DFT results

Pd5Se (C2/m, No. 12), (100) slab, d_slab = 11.5 Å | DFT-LDA (remark: doubtful: it includes the strain energy of another functional's geometry) | surface energy: 1.7 J/m²
B2IrNi3 (C2/m, No. 12), (110) slab, d_slab = 10.1 Å | HISS (remark: doubtful: it includes the strain energy of another functional's geometry) | surface energy: 2.4 J/m²
half-Heusler GeNiZr, (110) slab, d_slab = 6.2 Å | vdW-DF (remark: doubtful: it includes the strain energy of another functional's geometry) | surface energy: 2.1 J/m²
FeNi6 (R-3, No. 148), (10-11) slab, d_slab = 8.2 Å | MACE-MPA-0 (machine-learned potential) | surface energy: 2.7 J/m²
Zr2TaSi2 (P4/mbm), (100) surface, 17.1 Å film | LDA (VWN) (remark: doubtful: it includes the strain energy of another functional's geometry) | surface energy: 2.9 J/m²
CdPb3S2Se2 (R-3m, No. 166), (10-10) slab, d_slab = 6.0 Å | N12 (remark: doubtful: it includes the strain energy of another functional's geometry) | surface energy: 0.3 J/m²
Ti5TaCo6 (Cmmm), (010) surface, 12.5 Å film | EAM (force field) | surface energy: 1.6 J/m²
Sc6Sn2Si (P-62m), (10-10) surface, 19.9 Å film | r2SCAN+SOC (remark: doubtful: it includes the strain energy of another functional's geometry) | surface energy: 1.4 J/m²
CoRuSc4 (I422, No. 97), (100) slab, d_slab = 6.3 Å | N12 (remark: doubtful: it includes the strain energy of another functional's geometry) | surface energy: 1.4 J/m²
NTa (I41md, No. 109), (110) slab, d_slab = 17.4 Å | PET-MAD-S 1.6 (machine-learned potential) | surface energy: 3.1 J/m²
AgBaMg (Pnma, No. 62), (001) slab, d_slab = 4.5 Å | HSE12s (remark: doubtful: it includes the strain energy of another functional's geometry) | surface energy: 0.5 J/m²
CmCl3 (P63/m, No. 176), (10-10) slab, d_slab = 19.1 Å | r²SCAN | surface energy: 0.2 J/m²